Compound & Symmetry & Theory & Remark & Result \\
\hline
Mg3FePd12 & P4/mmm & r2SCAN meta-GGA & - & Bader volume averaged over Mg sites 5.4 Å³; Bader volume averaged over Fe sites 10.7 Å³; Bader volume averaged over Pd sites 17.7 Å³ \\
Hf-Ir-Au-Zn compound HfIrAuZn & I$\bar{4}$m2, no. 119 & r2SCAN meta-GGA & - & CIELAB lightness L* 79; CIELAB red-green coordinate a* -3; CIE b* 3; chroma C* 5 \\
Sc-Ni-Ru-Al compound ScNiRuAl & F$\bar{4}$3m, no. 216 & r2SCAN meta-GGA & - & 450 nm reflectance 40 %; 550 nm reflectance 44 %; 633 nm reflectance 47 %; 650 nm reflectance 49 % \\
EuAt$_{2}$ & P$\bar{3}$m1, no. 164 & r²SCAN+rVV10 & - & electron effective mass 0.70 m_e \\
Ti-Mn-Sn compound TiMnSn & P6$_{3}$/mmc, no. 194 & r2SCAN meta-GGA & - & imaginary part of the interband dielectric function at 3 eV 12; imaginary part of the interband dielectric function at 5 eV 8.1 \\
Au-Be compound AuBe$_{5}$ & F$\bar{4}$3m, no. 216 & r2SCAN meta-GGA & metallic, and in good metals electrons carry most of the heat & Pugh ratio (K/G) 1.11; longitudinal sound velocity 6.71 km/s; shear-wave speed c$_{s}$ 4.30 km/s; v$_{m}$ 4.72 km/s; Debye temperature θ$_{D}$ 665 K; amorphous limit of the lattice thermal conductivity 1.9 W/mK \\
tantalum sulfide (Ta$_{7}$S$_{12}$) & C2/m, no. 12 & r²SCAN+rVV10 & - & V/N 18.6 Å3/atom \\
potassium sodium zirconium selenide (KNa$_{3}$Zr$_{2}$Se$_{6}$) & C2/m, no. 12 & r²SCAN+rVV10 & - & V/N 24.8 Å3/atom \\
YRu4Sb12 & Im-3 & r2SCAN meta-GGA & - & g(E$_{F}$) 0.56 per eV per atom \\
sodium yttrium neptunium sulfide (Na$_{3}$YNp$_{2}$S$_{6}$) & C2/m, no. 12 & r2SCAN meta-GGA & - & 300 K effective density of valence-band states N$_{V}$ 6.5e+19 cm^-3; valence-band separation E$_{v1}$ − E$_{v2}$ within the VBM spin channel 0.00 eV; depth of the opposite-spin valence-band top below the VBM 2.15 eV \\
radium hafnium fluoride (RaHfF$_{6}$) & R$\bar{3}$m, no. 166 & r2SCAN meta-GGA & - & V$_{zz}$(F) -2.87 ×10²¹ V/m²; F-site field-gradient asymmetry parameter 0.95 \\
titanium molybdenum carbide (Ti$_{3}$MoC$_{3}$) & Cmcm, no. 63 & r2SCAN meta-GGA & - & average Bader charge of Ti 1.68 e; average Bader charge of Mo 0.45 e; average Bader charge of C -1.83 e \\
rubidium silver vanadium selenide (Rb$_{2}$AgVSe$_{4}$) & Fddd, no. 70 & r²SCAN+rVV10 & - & bulk modulus 20 GPa \\
C$_{10}$H$_{12}$Br$_{10}$S$_{8}$ & P$\bar{1}$, no. 2 & r²SCAN+rVV10 shifted to the HSE06 gap & - & static refractive index n(0) 2.19; high-frequency relative permittivity 4.80; index of refraction n for 589 nm light 2.48; Δn (long-wavelength limit) 0.863; double refraction for 589 nm light 1.233; direct optical absorption onset E$_{onset}$ at 1 μm⁻¹ 2.32 eV \\
La4SiTeS2 & P2/m & HSE06 hybrid DFT & - & calculated bandgap 0.00 eV \\
Ag$_{3}$P$_{2}$O$_{8}$ & P$\bar{1}$, no. 2 & r2SCAN meta-GGA & - & bulk modulus of elasticity 57.7 GPa \\
Ru-Hf-Ga compound Ru$_{2}$HfGa & P4/mmm, no. 123 & r2SCAN meta-GGA & - & average Bader charge of Ru -0.95 e; average Bader charge of Hf 1.62 e; average Bader charge of Ga 0.28 e \\
NaSnN & P63mc & r²SCAN+rVV10 & - & V$_{zz}$(N) -1.99 ×10²¹ V/m²; N-site field-gradient asymmetry parameter 0.00; N quadrupolar coupling magnitude 0.985 MHz; highest NQR transition frequency for N 0.739 MHz \\
rubidium cadmium zinc fluoride (Rb$_{3}$CdZn$_{2}$F$_{9}$) & P$\bar{3}$m1, no. 164 & r2SCAN meta-GGA & - & formation energy relative to the convex hull 1 meV/atom; cohesive energy E$_{c}$ 3.73 eV per atom; ρ 5.00 g/cm3 \\
Co$_{2}$TeSeBr$_{2}$ & Pmm2, no. 25 & r²SCAN+rVV10 & - & Co 3d orbital occupancy per atom 7.8; normalized first moment of the occupied Co 3d projected density of states about E$_{F}$ -1.58 eV; Te 5s orbital occupancy per atom 1.8; normalized first moment of the occupied Te 5s projected density of states about E$_{F}$ -11.74 eV; Te 5p orbital occupancy per atom 4.1; normalized first moment of the occupied Te 5p projected density of states about E$_{F}$ -3.60 eV \\
Mg-Ir-Pd compound Mg$_{4}$IrPd$_{3}$ & P4/mmm, no. 123 & r2SCAN meta-GGA & - & maximum ρλ over the transport axes 18.0 ×10⁻¹⁶ Ω m² \\
Ag$_{2}$TeSe$_{2}$S & Cc, no. 9 & r²SCAN+rVV10 & - & average Bader charge of Ag 0.39 e; average Bader charge of Te 0.94 e; average Bader charge of Se -0.51 e; average Bader charge of S -0.69 e \\
Cr-Pd-Au compound CrPd$_{2}$Au$_{6}$ & C2/m, no. 12 & r2SCAN meta-GGA & - & Bader volume averaged over Cr sites 11.1 Å³; Bader volume averaged over Pd sites 15.8 Å³; Bader volume averaged over Au sites 17.8 Å³ \\
MoIrPt2 & Pmm2 & r2SCAN meta-GGA & - & DOS at E$_{F}$ with SOC 0.74 per eV per atom \\
La-Zn-Ga compound La$_{2}$ZnGa & Fm$\bar{3}$m, no. 225 & r2SCAN meta-GGA & - & Bader volume averaged over La sites 25.3 Å³; Bader volume averaged over Zn sites 25.9 Å³; Bader volume averaged over Ga sites 30.4 Å³ \\
RuOsSb4 & P2/m & r2SCAN meta-GGA & - & electron effective mass 0.74 m_e \\
potassium vanadium oxide (KV$_{6}$O$_{11}$) & P2$_{1}$, no. 4 & r²SCAN+U & - & bulk modulus 179 GPa \\
Np$_{2}$K$_{3}$O$_{5}$F$_{2}$ & Cmcm, no. 63 & r²SCAN+U & - & energy separation between the spin-up and spin-down valence band maxima 0.08 eV; energy separation between the spin-up and spin-down conduction band minima 0.37 eV \\
K3Ce2USe6 & C2/m & r²SCAN+rVV10 shifted to the HSE06 gap & - & calculated absorption threshold measured from the band-gap energy 0.04 eV; direct optical absorption onset E$_{onset}$ at 10 μm⁻¹ 1.40 eV; α at 589 nm (direct transitions only) 3.7 per μm; ideal solar cell efficiency for a 0.5 μm thick absorber with direct absorption only 29.5 % \\
Pd$_{6}$Ca$_{2}$SiB & R$\bar{3}$m, no. 166 & r2SCAN meta-GGA & - & average Bader charge of Ca 1.44 e; average Bader charge of Pd -0.57 e; average Bader charge of Si 0.41 e; average Bader charge of B 0.11 e \\
Te$_{2}$O$_{3}$F$_{3}$ & R$\bar{3}$, no. 148 & r²SCAN+rVV10 & - & formation energy -1.58 eV per atom \\
terbium platinum germanide (TbPtGe$_{2}$) & Immm, no. 71 & r2SCAN meta-GGA & - & shear modulus 60.1 GPa; Young's modulus (Y) 155 GPa; Poisson's ratio ν 0.29; ρ 10.7 g/cm3; bulk modulus of elasticity 124 GPa; universal anisotropic index 0.40 \\